Calculated properties

formula	system	theory	remark	result
rhombohedral LaAlO3	v_O-N_O, charge +3, C1 symmetry, local vibrational mode: the only one found about its light atoms, mainly a stretch of Al-N	PBEsol at r²SCAN's lattice	its lab check passed, but had no case like this; may lie within the host's longitudinal optical band	vibrational frequency in the harmonic approximation 777 cm^-1
amorphous 2:3:1 indium-gallium-zinc oxide	mean spectrum of 8 random O atoms, pristine, quenched model 5, 1 eV broadening, energies calibrated against the measured ZnO peak	LAK with a full core hole on r²SCAN geometries	such values missed their lab check; a learned potential made the glass	O K-edge absorption threshold (taken at a cross-section of 0.25 Mb) 531.89 eV; O K-edge XAS intensity-weighted average energy (IWAE, 528–548 eV) 538.57 eV; X-ray absorption peak energy E_p (O K edge, 1st of 2 peaks) 534.4 eV; O K-edge photoabsorption peak location (no. 2 of 2) 537.0 eV